Simulation summary

Formula & System & Functional & Remark & Result \\
\hline
cubic yttrium oxide & silver interstitial (Ag$_{i}$), in the lowest form on its migration path & HSE06 & a rival form or path lies close; not checked against measurements & relaxation volume for q = +1, E$_F$ at the VBM 12.1 Å3; Ω$_{rel}$ for q = +1 with E$_F$ at the conduction-band minimum 16.7 Å3 \\
CN adlayer on the Al-terminated Ni$_2$Al$_3$(10$\bar{1}$1) surface & 1.21 nm² cell & RPBE//rev-vdW-DF2 & not checked against measurements; the surface itself rearranges & average formation energy per adsorbate at a coverage of 9.1 nm⁻², relative to gas-phase CH$_4$, NH$_3$ and H$_2$ 2.94 eV; average formation energy per adsorbate at a coverage of 9.9 nm⁻², relative to gas-phase CH$_4$, NH$_3$ and H$_2$ 3.02 eV \\
surface-hydroxylated m-ZrO$_2$($\bar{1}$11) (4.5 OH_br/nm²) & surface Zr atom (bonded to 6 O, and to O of the adsorbate; 1.2 Å below the adsorbate-free surface's top heavy atom) beside the adsorbed product of the step (O)2Zr(NEtMe)2* + H2O → (O)2Zr(NEtMe)(OH)* + HNEtMe (earlier: Zr(NEtMe)4 binds at O-H and loses NEtMe as HNEtMe, then the grafted group loses NEtMe as HNEtMe to another O-H), coverage 0.75 per nm² & HSE06 ΔSCF on r²SCAN+rVV10 geometries & its lab check passed, but had no case like this; the product may have lower forms; less sure for a transition metal in a compound & XPS chemical shift of Zr 3d5/2 from the substrate component 0.32 eV \\
an As vacancy near the interface of HfO2 on In-terminated InAs(001) & 1.9 Å into the InAs from interface 1, the upper cation-terminated (001) face of InAs against HfO2, at a site bonded to 4 In, Fermi level at the VBM of InAs, against grey As & HISS & one site in one model; includes a wider rearrangement of the stack; not converged with the cell's size; not checked against measurements & formation energy of the defect with charge q = -1 3.91 eV; formation energy of the defect with charge q = -3 6.43 eV \\
amorphous oxide with a metal composition of In:Ga:Zn = 2:1:1 & O atom (bonded to 3 In and 1 Zn; 3.18 Å from the defect) at an O vacancy with one H 2.1 Å away (charge -1; as H on metal; the missing O was bonded to 2 Ga and 1 Zn; the metals nearest to the vacant site are Ga at 1.6 Å, Zn at 1.9 Å, Ga at 1.9 Å, Ga at 2.7 Å and Zn at 3.4 Å) & r2SCAN & such values missed their lab check; a learned potential made the glass; it may ionize in a larger cell; metals trap two of the electrons, and in HSE06 such forms are almost never as stable as charge +1 & C_Q(¹⁷O) -2.82 MHz; quadrupole asymmetry parameter η 0.35 \\
one Cl atom on isolated single-layer h-BN with a tetravacancy of one N and its three neighbours, functionalized with 6 H atoms, one on each rim atom & at the transition state for passing through & r²SCAN+rVV10 & - & guest–midplane distance 0.01 Å; net Bader charge of chlorine -0.45 e; atomic magnetic moment of Cl, integrated over the PAW sphere 0.34 Bohr magnetons; shortest distance between the guest Cl and the H atoms of the sheet 2.01 Å; shortest distance between the guest Cl and the N atoms of the sheet 2.56 Å; greatest distance by which a membrane atom is displaced 0.59 Å \\
cubic diamond (carbon) & chromium substitutional (Cr$_{C}$), net spin 2 μB at charge 0 and 1 μB at charge -1 & DD-r²SCAN & - & configuration-coordinate difference ΔQ between the q = 0 and q = -1 equilibrium geometries 0.18 amu^½ Å; largest atom displacement on changing charge state, 0/-1 0.01 Å \\
SrF$_2$(111) slab & reaction Sr* + 2 F* + 2 NH3(g) → Sr vacancy + SrF2(NH3)2(g) at a top Sr atom (originally bonded to 7 F), 1.29 nm² cell & r²SCAN+rVV10 & not checked against measurements & overall reaction energy, normalized per atom removed 5.11 eV \\